Calculated properties

| formula | space group | case | method | remark | result |
|---|---|---|---|---|---|
| Ta4N5 | No. 87 | interstitial lithium diffusion | RPBE on r2SCAN geometries | not checked against measurements; the whole cell distorts, so it may depend on the cell's size; a lower path may be missing | Em along [001] 5.09 eV; upper-bound activation energy for migration in three dimensions 5.19 eV; transition-state solution energy of Li, highest saddle, vs. elemental bulk Li 4.17 eV |
| Mo2C | Pbcn | Rh migration by the vacancy mechanism, on Mo's site, paired with a vacancy of Mo, axes a < c < b | RPBE on r2SCAN geometries | not checked against measurements; activation energies built on it missed their lab check | Em along [001] 2.75 eV; upper limit of the migration energy within the (010) plane 2.81 eV; upper-bound activation energy for migration in three dimensions 2.96 eV |
| TiSi | No. 62 | interstitial tantalum diffusion, axes b < c < a | r2SCAN | not checked against measurements | migration energy in the (100) plane 1.75 eV; activation energy for migration in three dimensions 1.82 eV; transition-state solution energy of Ta, highest saddle, vs. elemental bulk Ta 7.39 eV |
| TiN | Fm-3m | Be migration by the vacancy mechanism, on Ti's site, paired with a vacancy of Ti | optB86b-vdW on r2SCAN geometries | not checked against measurements; activation energies built on it missed their lab check | activation energy for migration in three dimensions 3.06 eV; highest saddle-point energy for solute jumps, relative to the most stable solute–vacancy pair 3.06 eV |
| cuprite (Cu2O) | - | interstitial nickel diffusion, path: the lowest for long-range travel, charge +1 | PBEsol | not checked against measurements | migration energy barrier 0.73 eV |
| Nb4N3 | I4/mmm | Ir migration by the vacancy mechanism, on Nb's site, paired with a vacancy of Nb | RPBE on r2SCAN geometries | not checked against measurements; activation energies built on it missed their lab check | migration energy in the (001) plane 3.62 eV; upper-bound activation energy for migration in three dimensions 3.75 eV; highest saddle-point energy for solute jumps, relative to the most stable solute–vacancy pair 2.04 eV |
| IrO2 | No. 136 | interstitial molybdenum diffusion | optB86b-vdW on r2SCAN geometries | not checked against measurements | Em along [001] 0.49 eV; activation energy for migration in three dimensions 1.12 eV; transition-state solution energy of Mo, highest saddle, vs. elemental bulk Mo 2.89 eV |
| Ti2AlN | No. 194 | interstitial iridium diffusion | r2SCAN | not checked against measurements | migration energy in the (001) plane 0.34 eV; upper-bound activation energy for migration in three dimensions 9.35 eV; transition-state solution energy of Ir, highest saddle, vs. elemental bulk Ir 0.95 eV |
| Os | No. 194 | vacancy-mediated migration of rhodium, on Os's site, paired with a vacancy of Os | r2SCAN | not checked against measurements | migration energy in the (001) plane 3.21 eV; upper-bound activation energy for migration in three dimensions 3.36 eV; highest saddle-point energy for solute jumps, relative to the most stable solute–vacancy pair 2.66 eV; solute–vacancy binding energy (positive = attractive) 0.18 eV |
| Ta | Im-3m | Fe migration by the vacancy mechanism, on Ta's site, paired with a vacancy of Ta | RPBE on r2SCAN geometries | not checked against measurements | activation energy for migration in three dimensions 1.38 eV; highest saddle-point energy for solute jumps, relative to the most stable solute–vacancy pair 1.38 eV; solute–vacancy binding energy (positive = attractive) 0.35 eV |
| WC | No. 187 | vacancy-mediated migration of gold, on W's site, paired with a vacancy of W | r2SCAN | not checked against measurements; activation energies built on it missed their lab check | migration energy in the (001) plane 4.31 eV; upper-bound activation energy for migration in three dimensions 4.83 eV; highest saddle-point energy for solute jumps, relative to the most stable solute–vacancy pair 3.15 eV |
| TaB2 | P6/mmm | Zr migration by the vacancy mechanism, on Ta's site, paired with a vacancy of Ta | PBEsol on r2SCAN geometries | not checked against measurements; activation energies built on it missed their lab check | migration energy in the (001) plane 6.53 eV; upper-bound activation energy for migration in three dimensions 9.59 eV; highest saddle-point energy for solute jumps, relative to the most stable solute–vacancy pair 6.53 eV |
| zircon (ZrSiO4) | - | interstitial platinum diffusion, path: the lowest for long-range travel along one line, charge 0 | PBEsol | not checked against measurements | migration energy barrier 0.85 eV |
| diffusion of the pair of substitutional S and a vacancy on Si sites along the coincidence interface of Si-terminated NiSi2(111) with O-terminated α-quartz SiO2(0001) | - | matched at 7:4 surface cells, rotated by 19.1°, SiO2 strained by 2.4% and 2.4% | PBEsol | the same calculation in r2SCAN missed its lab check; an idealized interface; metastable, as the host can rebuild around the defect; a lower path may exist | activation energy for migration along [-101] 3.07 eV; activation energy for migration along [1-21] 3.07 eV; excess migration barrier over bulk for the easiest direction 1.67 eV; migration barrier in the easiest direction minus the bulk's, plus the segregation energy 0.30 eV |
| diffusion of the pair of substitutional Cl and a vacancy on Cu sites along the (112)[1-10] symmetric tilt grain boundary in θ-CuAl2 | - | - | RPBE | not checked against measurements; a path might leave an antisite behind; a lower path may exist | activation energy for migration along [1-10] 2.21 eV; activation energy for migration along [11-1] 2.21 eV |
| V2AlC | No. 194 | vacancy-mediated migration of palladium, on Al's site, paired with a vacancy of Al | r2SCAN | not checked against measurements; activation energies built on it missed their lab check | migration energy in the (001) plane 0.92 eV; highest saddle-point energy for solute jumps, relative to the most stable solute–vacancy pair 0.92 eV |
| BN | No. 216 | interstitial beryllium diffusion, path: the lowest for long-range travel, charge +2 | r2SCAN | not checked against measurements | migration energy barrier 1.92 eV; ΔVm (> 0 if the migration barrier rises under compression) 0.9 Å³; dE_m/dε for in-plane biaxial strain, (001) plane (ε > 0 in tension) -35 meV/%; (∂Em/∂ε)_min over orientations, uniaxial stress along [110], tension positive -51 meV/%; maximum strain derivative of the migration barrier over orientations, uniaxial stress along [110] (tensile strain positive) 17 meV/% |
| MoP | No. 187 | interstitial gallium diffusion | PBEsol on r2SCAN geometries | not checked against measurements | migration energy in the (001) plane 0.81 eV; activation energy for migration in three dimensions 1.00 eV; transition-state solution energy of Ga, highest saddle, vs. elemental bulk Ga 6.30 eV |
| ZrB2 | No. 191 | vacancy-mediated migration of manganese, on Zr's site, paired with a vacancy of Zr | RPBE on r2SCAN geometries | not checked against measurements; activation energies built on it missed their lab check | migration energy in the (001) plane 4.78 eV; highest saddle-point energy for solute jumps, relative to the most stable solute–vacancy pair 2.25 eV |
| TiAlN2 | I41/amd | Fe migration by the vacancy mechanism, an ordered alloy, on N's site, paired with a vacancy of N | optB86b-vdW on r2SCAN geometries | not checked against measurements; a lower path may be missing; activation energies built on it missed their lab check | activation energy for migration in three dimensions 3.26 eV; highest saddle-point energy for solute jumps, relative to the most stable solute–vacancy pair 3.26 eV |
| zinc-blende AlAs | - | interstitial titanium diffusion, path: the lowest for long-range travel, charge +1 | r2SCAN | not checked against measurements | migration energy barrier 1.96 eV; ΔVm (> 0 if the migration barrier rises under compression) 11.9 Å³; dE_m/dε for in-plane biaxial strain, (001) plane (ε > 0 in tension) -59 meV/%; (∂Em/∂ε)_min over orientations, uniaxial stress along [110], tension positive -45 meV/%; maximum strain derivative of the migration barrier over orientations, uniaxial stress along [110] (tensile strain positive) -13 meV/% |
| diffusion of the pair of substitutional Ag and a vacancy on Al sites in bulk Al3Sc | - | - | PBEsol | the same calculation in r2SCAN missed its lab check | activation energy for migration 1.14 eV |
| rhombohedral LaAlO3 | R-3c | Li migration by the interstitial mechanism, path: the lowest for long-range travel, charge +1 | HSE06 | not checked against measurements | migration energy barrier 0.62 eV |
| ZrN | No. 225 | vacancy-mediated migration of potassium, on Zr's site, paired with a vacancy of Zr | PBEsol on r2SCAN geometries | not checked against measurements; activation energies built on it missed their lab check | activation energy for migration in three dimensions 4.22 eV; highest saddle-point energy for solute jumps, relative to the most stable solute–vacancy pair 2.49 eV |